monolayer Al2Te3 in the α-In2Se3 structure, six-coordinated metals, centred central anion, AbCaB sequence, ferroelectric-phase cell
functional: GGA-PBEsol
remark: not checked against measurements; the gap closes away from the polar form, so it's sensitive to the k-mesh
ΔE relative to the polar phase: 156.96 meV per 5-atom cell

α-In2Se3-type GaInS3 monolayer ordered S-Ga-S-In-S upward, relative to the polar form with its fourfold metal at the bottom, AbCaB form (both metals sixfold, middle anion centred), own relaxed lattice
functional: DFT-LDA
remark: not checked against measurements
ΔE relative to the polar phase: 342.74 meV per 5-atom cell

2D In2Se3 (monolayer, structure type α-In2Se3), at +4% biaxial strain, in a form with sixfold metals and the middle anion off-centre, on the polar form's lattice
functional: DFT-LDA
remark: not checked against measurements
ΔE relative to the polar phase: 80.71 meV per 5-atom cell

monolayer Al2O3 in the α-In2Se3 structure, in a form with sixfold metals and the middle anion centred (AbCaB), on its own relaxed lattice
functional: r²SCAN+rVV10
remark: not checked against measurements
ΔE relative to the polar phase: -53.26 meV per 5-atom cell